Calculated properties

Si-site Cu (CuSi) in 3C-SiC (3C, charge state -2, S = 1/2, approximately C1 symmetry) was studied in hybrid DFT (HSE06), where its net spin on all the C atoms equals 0.48 electrons, its net spin on all the Cu atoms equals 0.48 electrons and its net spin on all the Si atoms equals 0.05 electrons.

Within optB88-vdW//rev-vdW-DF2, an adlayer of acac on Pt(111) (1.69 nm² cell, acac: acetylacetonate) (remark: not checked against measurements) is found to have a mean formation energy per adsorbate (4.1 per nm², against CH4(g), H2O(g) and H2(g)) of 5.11 eV and a mean formation energy per adsorbate (5.3 per nm², against CH4(g), H2O(g) and H2(g)) of 5.46 eV.

diffusion of the N self-interstitial along the Σ17 (410)[001] symmetric tilt grain boundary in rock-salt TiN was studied in DFT-PBEsol (remark: not checked against measurements), where its segregation energy from the same defect in bulk TiN (negative if bound) equals -4.19 eV.

The band of the O-H stretch of weakly hydrogen-bonded OH bonded to Si (the lower in wavenumber of 2 such; one mode per cell) at the reacting site after the step Mg-O-H* + HfCl4 → Mg-O-HfCl3* + HCl (earlier: MgCp2 binds at O-H and loses Cp as CpH, then H2O replaces the grafted group's Cp with OH, releasing CpH) on α-cristobalite SiO2(101) with 4.9 single silanols per nm² (1.6 nm² cell) was studied in DFT-PBEsol (remark: such values missed their lab check in r2SCAN+rVV10; the product may have lower forms), where its harmonic wavenumber equals 3495 cm-1.

Within HISS, interstitial F next to interstitial F in InGaZnO4 (space group P2/m) (with its cations ordered, net spin 0 μB at charge 0 and 1 μB at charge -1, in a metastable form at charge 0) (remark: it has rearranged away from the named sites; one charge is never the lowest (negative U)) is found to have a mass-weighted displacement ΔQ between the charge states (0/-1) of 10.73 amu^½ Å and a largest displacement of an atom between the charge states (0/-1) of 1.80 Å.

Within DD-PBE0 on HSE06 geometries, the Y-Al pair (YHf–AlZr) in ordered Hf$_{0.5}$Zr$_{0.5}$O$_2$ (space group Pc, no. 7) (polar orthorhombic phase, Hf and Zr in alternate (001) planes, charge -1, spin 1/2, about C1 symmetry, nucleus: Hf with 7 O at 2.01 to 2.29 Å, 3.22 Å from the atom with the most spin) (remark: this charge is never the stable one) is found to have a net spin on the atom (in its Voronoi cell) of -0.003 electrons.

Within rev-vdW-DF2, an ordered monolayer of the carboxylic acid C5H10O2 (R-COOH → RCOO* + H*, R = butyl, H* on a surface anion) on bare α-Al2O3(1-102) (4.11 molecules per nm², 1 per cell) is found to have a number of gauche bonds in the tails of 0 per cell, a mean number of bonds to the surface of 2 per molecule and a mean bond length from the molecule's O to the surface's Al of 1.92 Å.

Within G0W0@ωB97X-D3(BJ)//ωB97X-D3(BJ), gaseous SiF2(NH2) (name: amidodifluorosilicon) (remark: not checked against measurements) is found to have a binding energy of occupied level 7 (counted from the highest, with levels of like energy grouped) of 16.4 eV, a binding energy of occupied level 8 (counted from the highest, with levels of like energy grouped) of 16.7 eV, a binding energy of occupied level 9 (counted from the highest, with levels of like energy grouped) of 17.1 eV, a binding energy of occupied level 10 (counted from the highest, with levels of like energy grouped) of 17.2 eV, a binding energy of occupied level 11 (counted from the highest, with levels of like energy grouped) of 18.1 eV and a binding energy of occupied level 12 (counted from the highest, with levels of like energy grouped) of 19.5 eV.

the reaction Ir(EtCp)(chd)* → Ir(cyclo[CH2CHCHCHCHCH])(EtCp)* + H* on Ir(111) precovered with 5.6 NH per nm² (1.61 nm² cell, chd: 1,3-cyclohexadiene) was studied in harmonic transition-state theory on rev-vdW-DF2 (remark: this method missed its lab check on clean surfaces' barriers; the layer rearranges into a lower form than its reference; counts from the reactant's rearranged layer; the search may have missed a lower arrangement of the layer; may be too fast, as any rise to the separated fragments isn't counted), where its log10 of the forward rate constant in s⁻¹ (200 °C) equals 2.3, its log10 of the forward rate constant in s⁻¹ (300 °C) equals 4.2 and its log10 of the forward rate constant in s⁻¹ (400 °C) equals 5.5.

An O atom (bonded to 3 Ga; to 1 In and 2 Ga without the defect; 2.40 Å from the defect) at an O vacancy holding two H (charge 0; as two H on metals; the missing O was bonded to 1 In, 1 Ga and 1 Zn; nearest metals Ga at 1.7 Å, Zn at 2.1 Å, In at 2.3 Å, Ga at 3.3 Å and Ga at 3.7 Å) in amorphous In-Ga-Zn-O (In:Ga:Zn = 1:4:1) was studied in HSE06 on r2SCAN geometries (remark: such values missed their lab check; a learned potential made the glass), where its quadrupole coupling C_Q of ¹⁷O equals 7.18 MHz.

an extra Ar atom in amorphous W2N (in one cell, at the most stable site, with nearby atoms W 2.63, N 2.65, N 2.70, N 2.70, N 2.77, N 2.80, N 2.85, W 3.04, W 3.09, W 3.26, W 3.30, W 3.32, W 3.33 Å away, without zero-point energy) was studied in DFT (r2SCAN) (remark: not checked against measurements; a site's energy may be too low, if the glass itself settled; a most stable site has a host atom moved to another place, and a lower one may have been missed; a learned potential made the glass), where its solution energy at the most stable site (per atom, from Ar gas) equals 3.81 eV.

Within r2SCAN+rVV10, a single Pt adatom at a close-packed step of Al(100) (remark: this method missed its lab check on barriers) is found to have a hopping barrier on the upper terrace of 0.013 eV, a hopping barrier along the step's foot of 0.806 eV, a barrier for descending the step by a hop, from its upper edge of 1.968 eV, a Ehrlich-Schwoebel barrier by a hop (descent saddle less terrace saddle) of -0.165 eV, a barrier for descending the step by exchange, from its upper edge of 0.347 eV and a Ehrlich-Schwoebel barrier by exchange (descent saddle less terrace saddle) of -1.785 eV.

Within r2SCAN on r2SCAN+rVV10 geometries, an N atom (in C8H26N4Sn; bonded to 2 C and Sn) of reacted Sn(NMe2)4 (turned into C8H26N4Sn (with H2 from the slab, on Ge)) on Si0.5Ge0.5(100), with OH on each dimer's Si and H on its Ge, on alternate sides of the row (coverage 0.82 per nm²) (remark: one random arrangement of the alloy; other products may be lower) is found to have a Bader charge of N (ground state) of -1.29 e, a Bader charge of N (with the core hole, counting its charge) of -1.20 e and an adsorbate's gain of Bader electrons with the core hole (which overstates the charge transfer) of 0.29.

a Ga vacancy near the interface of pseudomorphic Al0.5Ga0.5N on GaN(0001) (6.2 Å into the GaN from interface 1, the Ga face, (0001), of GaN against Al0.5Ga0.5N, at a site bonded to 4 N) was studied in hybrid DFT (HSE06) (remark: one site in one model; the defect moves or rebonds away from this site; this method missed its lab check), where its vertical level above valence band of GaN (charge +4 to +3) equals 1.24 eV, its relaxation energy after the vertical transition (charge +4 to +3) equals 1.05 eV, its vertical level above valence band of GaN (charge +3 to +4) equals -0.66 eV, its relaxation energy after the vertical transition (charge +3 to +4) equals 0.84 eV and its mass-weighted displacement ΔQ between the charge states (+4/+3) equals 2.0 amu^½ Å.

Within rev-vdW-DF2, a cluster of 4 niobium atoms on an octahedrally coordinated (1T) HfS$_2$ monolayer (unreacted with the surface) (remark: the same calculation in r2SCAN+rVV10 missed its lab check; rests on an intact structure that is metastable against reacting with the surface; the flat form isn't level) is found to have an energy of the heaped or upright form less the flat-lying form of -0.59 eV.

Within DD-PBE0 on HSE06 geometries, the H-F pair (H$_{i}$–F$_{O}$) in quartz-type GeO$_2$ (charge +1, spin 1/2, about C1 symmetry, nucleus: O with 2 Ge at 1.74 to 1.76 Å, 3.24 Å from the atom with the most spin) (remark: this charge is never the stable one) is found to have an isotropic ¹⁷O hyperfine coupling a of -10.9 MHz, an axial ¹⁷O hyperfine coupling b (A∥ = a + 2b) of -2.14 MHz, a quadrupole coupling eQVzz/h of ¹⁷O of -7.55 MHz and a net spin on the atom (in its Voronoi cell) of 0.019 electrons.

CoH(PF$_3$)$_4$* dissociation to CoH(PF$_3$)$_3$* and PF$_3$* on Co–Si-terminated CoSi(100) with an adlayer of 20.5 Co atoms nm⁻² (lateral cell area: 1.56 nm²) was studied in RPBE//rev-vdW-DF2 (remark: may include the slab's own magnetism; the path may rise further; only an estimate, as no saddle converged; further bonds break past the saddle), where its energy of the transition state relative to the gas-phase reactant equals 1.24 eV.

The O-Ti pair (O$_{i}$–Ti$_{Zr}$) in m-ZrO$_2$ (charge state 0) was studied in DFT (r2SCAN), where its Bader charge of O (one atom 2.7 Å from the defect's centre) equals -1.21 e, its Bader charge of O (one atom 2.9 Å from the defect's centre) equals -1.27 e, its Bader charge of Zr (one atom 3.0 Å from the defect's centre) equals 2.65 e, its Bader charge of O (one atom 3.1 Å from the defect's centre) equals -1.30 e, its Bader charge of Zr (one atom 3.2 Å from the defect's centre) equals 2.67 e and its Bader charge of O (one atom 3.2 Å from the defect's centre) equals -1.29 e.

a 5-atom Bi cluster on Si(111), with one CH3 on each top Si atom (lowest heaped or upright form) was studied in r2SCAN+rVV10, where its shortest Bi-Bi distance within the cluster equals 2.96 Å, its shortest distance to a surface H atom equals 3.26 Å, its net Bader charge on the cluster equals 0.07 e, its net Hirshfeld spin moment on the cluster equals 0.9 μB and its adhesion energy against the free cluster frozen in this shape (positive if bound) equals 0.56 eV.

RuF5/RuAl(110) with mixed Al/Ru termination was studied in optB88-vdW//rev-vdW-DF2 (remark: the same calculation in rev-vdW-DF2 missed its lab check), where its adsorption energy (negative if bound) equals -5.67 eV and its formation energy (against Ru(s), HF(g) and H2(g)) equals -1.66 eV.

Within r2SCAN molecular dynamics, a PKA on the Se sublattice of WSe$_2$ (2H stacking, CN = 3 (W), 150-atom cell, 0 K, cell parameters from r2SCAN+rVV10, launched in the [-1 0.04 0.96 0.42] direction, 4° off the nearest bond, miss distance 0.2 Å from the W atom 2.5 Å in front) (remark: not checked against measurements) is found to have a threshold displacement energy (for any lasting damage) of 34.2 eV and a threshold displacement energy (for a Frenkel pair, not necessarily of the struck atom) of 34.2 eV.

Within DFT (r2SCAN), an O atom (bonded to 2 Ga and 1 Zn; 3.71 Å from the defect) at an O vacancy (charge 0; the missing O was bonded to 3 Ga; nearest metals Ga at 1.5 Å, Ga at 1.6 Å, Ga at 2.2 Å, Ga at 3.1 Å and Zn at 3.5 Å) in amorphous Ga-Zn oxide (Ga:Zn = 5:1) (remark: such values missed their lab check; a learned potential made the glass; the sign means little, as η is near 1) is found to have a quadrupole coupling C_Q of ¹⁷O of 5.21 MHz and a field-gradient asymmetry η of 0.98.

The Zn-Si pair (ZnAl–SiAl) in wurtzite AlN (charge +1, spin 1/2, about C1 symmetry, nucleus: Al with 4 N at 1.87 to 1.90 Å, 1.9 Å from the atom with the most spin) was studied in hybrid DFT (HSE06) (remark: the isotropic part lacks core polarization), where its isotropic ²⁷Al hyperfine coupling a equals -23.6 MHz and its axial ²⁷Al hyperfine coupling b (A∥ = a + 2b) equals 0.99 MHz.

Within rev-vdW-DF2//r2SCAN+rVV10, the reaction Y* + CH3SH(g) → Y(SCH3)* + H* (on O) at a top Y atom (originally bonded to 5 O) on clean bixbyite Y$_2$O$_3$(111) (A = 1.94 nm² per surface cell) (remark: not checked against measurements; a state may be metastable) is found to have a reaction energy of the ligand's uptake of -1.81 eV.